Calculated properties

At the r2SCAN, with faces that a learned potential relaxed and DFT didn't level, triclinic Ti5O8 [P1] shows a formation energy of a 5 nm nanoparticle from MLIP-relaxed slabs (no DFT relaxation) of -3.060 eV atom⁻¹.
According to r2SCAN+rVV10, Lu2V2O7 [C2/m] has a formation energy from the elements of -3.25 eV atom⁻¹.
According to r²SCAN, monoclinic Ti3ON [C2/m] has a magnetic moment per atom of 0.00 μB per atom.
At the HSE06 level, SrTi2O5 [Pnma] shows an electron complexity factor (HSE06) of 1.3, a minimum eigenvalue of the electron effective mass tensor at the HSE06 level of 1.11 mₑ, a HSE06 electron effective mass along the heaviest direction of 5.50 mₑ, a HSE06 minimum direct CB1–CB2 splitting near the CBM of 0.00 eV, an assured electron Fermi-surface complexity factor N_v*K* at the HSE06 level of 1.3 and an assured HSE06 electron DOS effective mass of 2.34 mₑ.